DFT results

Crystal, Symmetry, Case, Functional, Remark, Result
4H-SiC, P63mc, "P on C's site next to vanadium (V, which isn't a vacancy) on Si's site, 4H polytype, charge 0, spin 1, on the quasi-cubic site of C and the quasi-cubic site of Si, about C3v symmetry, nucleus: Si with 4 C at 1.84 to 1.93 Å, 2.69 Å from the atom with the most spin, mean of 3 alike", HSE06, -, net spin on the atom (in its Voronoi cell) 0.018 electrons; net s spin on the atom (in its PAW sphere) 0.003 electrons; net d spin on the atom (in its PAW sphere) 0.007 electrons
a-InGaZnO4 (cooled at 3 K/ps) with interstitial F, -, "site where the defect resides as a fluoride anion in charge state -1, F coordinated by Ga (2.00 Å), Zn (2.13 Å) and In (2.30 Å), Fermi level at the conduction band minimum, relative to ½F2", HSE06 (relaxed in HSE06), a learned potential made the glass; not checked against measurements; one site in one model; includes a lasting rearrangement of the glass, formation energy (charge -1) -3.37 eV
amorphous In-Ga-Zn-O (In:Ga:Zn = 1:2:1), -, "In atom (bonded to 5 O and 1 H; to 5 O without the defect; 2.29 Å from the defect) at an O vacancy holding one H (charge -1; as H on metal; the missing O was bonded to 2 In and 1 Ga; nearest metals Zn at 1.6 Å, Ga at 1.7 Å, In at 2.3 Å, In at 2.5 Å and In at 3.7 Å)", r²SCAN, "such values missed their lab check, which had only other elements; a learned potential made the glass; metals trap two of the electrons, and in HSE06 such forms are almost never as stable as charge +1", quadrupole coupling C_Q of ¹¹⁵In 232 MHz; field-gradient asymmetry η 0.51
amorphous In-Ga-Zn oxide (In:Ga:Zn = 1:1:2), -, "O atom (neighbours Zn at 1.95 Å (which has 4 O), In at 2.12 Å (6 O), In at 2.14 Å (5 O), In at 2.29 Å (6 O)), defect-free, quenched sample 7", HSE06 ΔSCF on r2SCAN geometries, not checked against measurements; a learned potential made the glass, core-level O 1s binding-energy shift (relative to its element's mean in the defect-free film) -0.27 eV
W on the Ru site at the coincidence interface between RuAl(110) and Si-terminated 3C-SiC(111), -, "interfacial solute density of one atom per 1.64 nm², 13:20 surface cells in coincidence at 16.1°, SiC side strained by 0.8% and -1.3%", PBEsol, "the same calculation in r2SCAN missed its lab check; an idealized interface, with no sites tried inside the SiC; includes a transfer of charge that parted faces wouldn't have", Rice-Wang change in the work of separation per solute atom (negative if embrittling) (solute on the SiC fracture surface) 1.89 eV
first transition state in the aqueous oxidation of the Si-Si bond of Si(SiH3)2F-SiH3 (a cluster model of silicon) by peracetic acid with HF, -, "3 further explicit waters, etchant at 1 mol/L, its parts already together, multistep oxidation; at this point: Si-O forms and H transfer", B3LYP-D4/C-PCM, -, Si-Si distance (bond to the leaving group) 2.354 Å; magnitude of the imaginary frequency 274 cm-1; Si-O distance (forming bond) 2.222 Å; angle between the forming bond and the bond to the leaving group 82 degrees
amorphous In-Ga-Zn-O (In:Ga:Zn = 4:1:1), -, "O atom (bonded to 2 In, 1 Ga and 1 Zn; 2.96 Å from the defect) at an O vacancy with one H 3.6 Å away (charge -1; as H on metal; the missing O was bonded to 2 In, 1 Ga and 1 Zn; the metals nearest to the vacant site are Zn at 1.8 Å, In at 1.8 Å, Zn at 2.5 Å, In at 2.7 Å and In at 3.5 Å)", r²SCAN, "not checked against measurements; a learned potential made the glass; it may ionize in a larger cell; metals trap two of the electrons, and in HSE06 such forms are almost never as stable as charge +1; without the cell's charged background, about 0.2 eV higher per unit of positive charge; with the core hole its sign may differ", initial-state O 1s binding-energy shift (relative to its element's mean in the defect-free film) -0.22 eV; initial-state O 1s binding-energy shift (relative to the same atom without the defect) -0.01 eV
tetragonal rutile tin(IV) oxide, -, "Mn dopant on a Sn site (MnSn), charge 0, spin 3/2, about D2h symmetry, nucleus: Sn with 6 O at 2.06 to 2.09 Å, 3.69 Å from the atom with the most spin, mean of 4 alike", DD-PBE0 on HSE06 geometries, -, net spin on the atom (in its Voronoi cell) 0.001 electrons
rock-salt MgO with 12 Be for Mg in 16 formula units, -, "lowest arrangement found, stress-free, space group C2/m, pseudocubic axes a ≤ b ≤ c", PBEsol on r2SCAN+rVV10 geometries, "this method missed its lab check; the rock-salt cell is probably only metastable; the structure is a saddle, not a minimum", optical permittivity along a 3.47; optical permittivity along b 3.47; optical permittivity along c 3.49
monoclinic HfO2, P21/c, "Ca on Hf's site next to Ta on Hf's site, charge 0, spin 1/2, about C1 symmetry, nucleus: Hf with 7 O at 2.02 to 2.36 Å, 2.04 Å from the atom with the most spin", r2SCAN on HSE06 geometries, this charge is never the stable one; the isotropic part lacks core polarization, isotropic ¹⁷⁷Hf hyperfine coupling a -23.0 MHz; axial ¹⁷⁷Hf hyperfine coupling b (A∥ = a + 2b) -1.00 MHz
wurtzite AlN with Ca on 16.7% of the cation sites and Zr on 16.7% of the cation sites, -, "(0001) film at +1% biaxial strain, one quasi-random Al32Ca8Zr8N48 cell, uniform polarization reversal through the layered hexagonal structure", r²SCAN, the same calculation in r2SCAN+rVV10 missed its lab check; real films switch at far lower fields, intrinsic coercive field from the path's steepest slope (forward) 24.2 MV/cm; intrinsic coercive field from the path's steepest slope (backward) 24.3 MV/cm
otherwise clean Si(111)-2×2 with adatoms, -, "band of the Si-H stretch of SiH bonded to four Si (one mode per cell) at the reacting site before the step H* + H* → H2(g) (at an adatom and the nearest rest atom (Si-H and Ge-H)), computational cell 1.5 nm² in area", PBEsol, -, harmonic wavenumber 2051 cm-1